NaAgCl2 [P4/mmm], (110) surface, 5.5 Å film by HSE06@PBE => electron affinity 3.20 eV
PtCu2 [#164], (11-20) surface, t_film = 4.0 Å by GGA-PBE => surface energy 1.76 J/m²